Q: What does r2SCAN with spin–orbit coupling give for MgLiNaCl$_4$ (No. 74)?
A: The r2SCAN gap with the coupling is 5.92 eV.

Q: What does DFT-r2SCAN give for TaRu3 (Pm-3m)?
A: The bulk modulus is 300 GPa.

Task: estimate the DFT-r2SCAN result for Ga$_4$Co$_5$Cr (No. 123).
Answer: mean Bader charge (Cr) 0.70 e, mean Bader charge (Co) -0.38 e and mean Bader charge (Ga) 0.30 e

Task: estimate the DFT-r2SCAN result for CaIr2Zn2B (P4/mmm).
Answer: bulk modulus 143 GPa

Task: estimate the DFT-r2SCAN result for CuSrBaSi$_3$ (No. 69).
Answer: mean Bader basin volume (Ba) 26.5 Å³, mean Bader basin volume (Sr) 20.3 Å³, mean Bader basin volume (Cu) 20.5 Å³ and mean Bader basin volume (Si) 25.6 Å³

Task: estimate the DFT-r2SCAN result for WNa$_3$N$_3$ (No. 9).
Answer: electron density of states mass 0.88 m_e, effective density of conduction states at 300 K 2.1e+19 per cm³, distance to the next conduction band 0.65 eV, hole mass 5.4 m_e, hole density of states mass 5.4 m_e and effective density of valence states at 300 K 3.2e+20 per cm³

Task: estimate the DFT-r2SCAN result for InPd$_2$La (No. 51).
Answer: colour CIELAB (L*) 77, colour CIELAB (a*) 1, colour CIELAB (b*) 5 and colour CIELAB (C*) 5

Q: What does DFT-r2SCAN give for LiAg2InCl6 (R3)?
A: The mean electron mass is 0.47 electron masses.